{"compound": "SrSn5Se6", "space_group": "C2/m", "method": "r²SCAN+rVV10", "shortest Sn–Se distance [Å]": 2.99, "shortest Sr–Se distance [Å]": 3.06}
{"compound": "YPtAl2", "space_group": "Cmcm", "method": "DFT-r2SCAN", "shortest Pt–Al distance [Å]": 2.55, "shortest Y–Pt distance [Å]": 2.91}
{"compound": "Sr2AlSbSe5", "space_group": "#36", "method": "r²SCAN+rVV10", "shortest Al–Se distance [Å]": 2.34, "shortest Sb–Se distance [Å]": 2.63, "shortest Sr–Se distance [Å]": 3.11}
{"compound": "LiHf2VF11", "space_group": "#12", "method": "r²SCAN+U", "shortest Li–F distance [Å]": 1.91, "shortest Hf–F distance [Å]": 1.97, "shortest V–F distance [Å]": 2.06}